DFT results

bare Cu(111) vs. AlN(0001), surface Al atoms ¾ NH2-capped and ¼ NH3-capped, initial uptake of bis(cyclopentadienyl)dimethylhafnium with no inhibitor, precursor pressure of 10 Pa by transition-state theory on rev-vdW-DF2//r2SCAN+rVV10 (no better than guessing on published processes) (remark: this method missed its lab check on sticking probabilities; first steps on ideal surfaces, not a film's selectivity; the limits are for a further step that takes 1 s or no time; this approach missed its lab check on selectivity; uptake on AlN is rough; uptake on Cu(111) may be too high) => lower limit of log10 of the uptake-rate ratio Cu(111)/AlN at 150 °C 14.9, lower limit of log10 of the uptake-rate ratio Cu(111)/AlN at 250 °C 12.2, lower limit of log10 of the uptake-rate ratio Cu(111)/AlN at 350 °C 10.4, orders of magnitude by which uptake on Cu(111) is faster than on AlN at 150 °C, upper limit 18.6, orders of magnitude by which uptake on Cu(111) is faster than on AlN at 250 °C, upper limit 14.9